Computed values

[DFT (r2SCAN)] α-quartz SiO₂ [P3₂21], diffusion of O-site S via O vacancies, path: the lowest for long-range travel along one line, charge 0 (remark: not checked against measurements): diffusion barrier = 4.81 eV
[r²SCAN+rVV10] antipolar Pbca Hf₀.₅Zr₀.₅O₂ (001) slab in vacuum (6 cation layers), layered order with alternate Hf and Zr planes, 10.0 × 5.2 × 5.1 Å reference cell for indices, -1.5% biaxial lattice strain, no surface passivation (remark: not checked against measurements; the k-mesh can miss a band edge): mean ionization potential (IP) of the top and bottom surfaces = 7.04 eV, average electron affinity (EA) of the top and bottom surfaces = 3.13 eV, computed electronic band gap (counting any surface states) = 3.92 eV
[DFT (r2SCAN)] cubic Cu [Fm3̄m], bound vacancy–iodine pair, I adjacent to 12 Cu (remark: rough, from a coarse k-mesh): relaxation volume = 16.4 Å3
[r²SCAN+rVV10 on r²SCAN geometries] interstitial Al in amorphous Si₂N₂O, in the 0 charge state, mean over the most stable site of each cell (remark: not checked against measurements; a learned potential made the glass; charge or spin leaves the guest in some cells; the guest binds to a flaw of the glass in some cells; the glass settled further in some cells): incorporation energy with respect to bulk Al = -0.07 eV, solution energy relative to an isolated Al atom = -3.81 eV
[optB88-vdW//rev-vdW-DF2] Mo(NH)Cl₄* on the Mo/N-terminated β-Mo₂N(001) surface (remark: the same calculation in rev-vdW-DF2 missed its lab check; some starts fell apart, so it may be short-lived): formation energy ΔEf with respect to solid molybdenum and gaseous HCl, NH₃ and H₂ = -7.05 eV
[r²SCAN molecular dynamics] hexagonal SiC [P6₃mc], knocked-on silicon atom, primary knock-on atom with 4 bonds to C on one of the crystallographically distinct 4H sites, supercell of 192 atoms at 0 K, launched towards one bonding partner roughly 3° off their axis, 3° from the direction to a bonded atom and 109° from the c axis, along a line missing the carbon atom 1.9 Å ahead by 0.1 Å (remark: not checked against measurements): stored energy of the relaxed damage for a recoil energy of 22.6 eV = 6.51 eV, stored energy of the relaxed damage for a recoil energy of 24.8 eV = 12.07 eV
[hybrid DFT (HSE06)] α-Al₂O₃, interstitial Mo (remark: a lower state may be missing; less sure for a partly filled d or f shell; the host's gap may be too narrow; this method missed its lab check): double donor level (+2/+1) above Ev = 5.08 eV, double donor level (+2/+1) below Ec = 3.03 eV, donor level (+1/0) above Ev = 5.97 eV, donor ionization energy (+1/0) = 2.14 eV, transition level (0/−2) above Ev = 7.28 eV, transition level (0/−2) below Ec = 0.83 eV
[ωB97M-V/SMD//B3LYP-D4 with no outer waters] aqueous [Ga(C2O4)(H2O)4]⁺, octahedral, singlet, ligand bound by 2 carboxyl O; ligand, in any protonation state: oxalate: E_HOMO = -10.238 eV, lowest virtual orbital energy εL (possibly a diffuse state) = 0.292 eV, Gibbs energy of solvation in a continuum solvent = -615.8 kJ/mol, dipole moment (origin at the center of mass) = 30.27 D
[DFT (r2SCAN)] amorphous phase of InGaZnO₄ (270 K/ps quench), O atom (bonded to 1 In, 1 Ga and 2 Zn; 3.05 Å from the defect) at an O vacancy holding one H (charge +1; as H on metal; the missing O was bonded to 2 In and 2 Zn; nearest metals Zn at 2.0 Å, Zn at 2.0 Å, In at 2.1 Å, Zn at 3.2 Å and Ga at 3.3 Å) (remark: such values missed their lab check; a learned potential made the glass; includes a lasting rearrangement of the glass): ¹⁷O quadrupole coupling constant (C_Q) = -1.75 MHz, η (EFG) = 0.32
[a mean-field microkinetic model on r²SCAN+rVV10//rev-vdW-DF2 (worse than guessing on published processes)] thermal ALD of Al3Sc on Al/Sc-terminated Al3Sc(111) from ScCp3, then Al(CH3)2Cl, then H2, doses: 10 Pa for 2 s then 100 Pa for 10 s then 100 Pa for 10 s, with 5 s purges (remark: this model missed its lab check; the precursor already loosens a ligand as it lands; the model has no sink for the precursor's carbon, so any that stays limits growth; saturation is unsure, as dense layers rebuild the surface; no growth of Al3Sc, with solid ScCl3 favoured; that may be false, as this functional puts deposition too far uphill): net number of Al atoms deposited per unit area per cycle at 100 °C = 0.00 atoms/nm², net number of Sc atoms deposited per unit area per cycle at 100 °C = 0.00 atoms/nm²
[DD-PBE0] an O vacancy in amorphous In-Ga-Zn oxide (In:Ga:Zn = 4:1:1), 174-atom sample no. 4, Fermi level at the conduction band minimum, against ½O2 (remark: a learned potential made the glass; not checked against measurements): minimum formation energy among the sites for charge 0 = 2.53 eV
[ωB97M-V//ωB97X-D3(BJ)] gas-phase dissociative ionization e⁻ + SnMe(NMe2) → Sn(NMe2) + CH3⁺ + 2 e⁻ (remark: not checked against measurements): Eth (thermochemical, 0 K) = 12.20 eV
[r²SCAN+rVV10] a free-standing (0001) film of 2 cation layers cut from wurtzite (P63mc) ZnO, 2×2 cell, with 2 × (F⁻ added on the positive face and H⁺ added on the negative face) per 36 Å² cell (remark: not checked against measurements): effective CN in cation plane 1, counted from the surface toward which the polarization points = 4.3, effective CN in cation plane 2, counted from the surface toward which the polarization points = 3.8
[optB88-vdW//rev-vdW-DF2] *CH₃CHC → *CH₂CHC + *H on the Ni/Si-terminated NiSi(111) facet (remark: not checked against measurements): ΔE_rxn (species adsorbed separately) = -0.06 eV
[ωB97X-D3(BJ)] gaseous SOCl, name: chlorooxosulfur: harmonic frequency ω_1 (of 3 modes, lowest first) = 320 cm^-1, harmonic frequency ω_2 (of 3 modes, lowest first) = 521 cm^-1, harmonic frequency ω_3 (of 3 modes, lowest first) = 1221 cm^-1
[transition-state theory on PBE0-D3(BJ)] the gas-phase reaction Ni(dmamp)2 + H2O → Ni(OH)(dmamp) + Hdmamp, dmamp: 1-dimethylamino-2-methyl-2-propoxo (remark: not checked against measurements; the saddle lies below the separated products; a ground state's spin is unsure; the products need a change of spin; the barrier from the reactants' complex may be much higher): lg(k′/s⁻¹) at 200 °C and 100 Pa coreactant partial pressure, pseudo-first-order = -0.4, lg(k′/s⁻¹) at 300 °C and 100 Pa coreactant partial pressure, pseudo-first-order = 0.1, lg(k′/s⁻¹) at 400 °C and 100 Pa coreactant partial pressure, pseudo-first-order = 0.5